{"formula": "zinc-blende HgSe", "sg": "F-43m, no. 216", "case": "Ir_Hg center, 1-in-16 replacement", "xc": "AM05", "remark": "doubtful: the moment doesn't fit the electron count, so bands are partly filled on this k-mesh", "net spin magnetic moment per cell [μ_B]": 1.598, "max. atomic spin moment m_s [μ_B]": 0.696}
{"formula": "tetragonal LaIr2GeP", "sg": "P4/nmm, no. 129", "case": "(100) surface plane, film 8.3 angstroms in thickness", "xc": "GGA-PBEsol", "near-Fermi-level density of states (DOS, window half-width ≈ 0.2 eV) [states/eV per atom]": 0.619}
{"formula": "Hf3ZrC2N2", "sg": "C2/m", "case": "neutral Hf vacancy (next to 3 C and 3 N), 32-atom cell, from the pure elements", "xc": "PET-OMAD-S (machine-learned potential)", "E_f [eV]": 5.57}
{"formula": "orthorhombic BaAg2VS4", "sg": "I222, no. 23", "case": "(010) surface plane, film 7.0 angstroms in thickness", "xc": "GGA-PBEsol", "average nearest-neighbor distance [Å]": 2.371, "film thickness measured between the outermost atomic centers [Å]": 6.368, "shortest interatomic distance [Å]": 2.185}
{"formula": "LaHfNbN3", "sg": "P21/m", "case": "neutral Hf-on-Nb antisite, 24-atom cell", "xc": "GGA-PBEsol", "near-Fermi-level density of states (DOS, window half-width ≈ 0.4 eV) [states/eV per atom]": 0.325}
{"formula": "orthorhombic Mo3Pd13", "sg": "Amm2, no. 38", "case": "Ni_Pd center (site 1 of 7), 1-in-26 replacement", "xc": "r²SCAN+rVV10", "near-Fermi-level density of states (DOS, window half-width ≈ 0.4 eV) [states/eV per atom]": 0.856}
{"formula": "Be2SSe", "sg": "I-42d", "case": "As substituting for S, 1 in 8", "xc": "r²SCAN", "unit-cell parameter a [Å]": 5.008, "cell length c [Å]": 10.20, "average distance from the impurity site to the 4 nearest atoms [Å]": 2.230, "lattice volume change on a per-atom basis [%]": 1.111}
{"formula": "monoclinic IrP2", "sg": "P21/c, no. 14", "case": "Sb_P center (site 2 of 2), doped with 12.5% antimony", "xc": "r²SCAN", "theoretical largest eigenvalue gap in the neighborhood of the Fermi level [eV]": 0.438, "theoretical occupied-unoccupied gap [eV]": 0.438, "experimental value": "undoped IrP2 (P21/c): optical gap 1.1 eV (298 K)"}
{"formula": "tetragonal Y2Ir3PtSi4", "sg": "P-4m2, no. 115", "case": "Vac_Y× center, periodic cell with 30 atoms", "xc": "v2-sregTM", "near-Fermi-level density of states (DOS, window half-width ≈ 0.4 eV) [states/eV per atom]": 0.488}
{"formula": "Heusler TiCo2Sn", "case": "(110) surface plane, film 4.2 angstroms in thickness", "xc": "DFT-LDA", "net spin moment [μB per atom]": 0.00}
{"formula": "orthorhombic Ba2CuAgAs2", "sg": "Amm2, no. 38", "xc": "PET-MAD-S 1.6 (machine-learned potential)", "θ_D from elastic constants [K]": 198.2}
{"formula": "Tl2TeCl2Br4", "sg": "C2/m", "xc": "HSE", "theoretical lowest direct bandgap [eV]": 3.171, "reciprocal of the direction-averaged inverse hole effective mass [m0]": 2.099}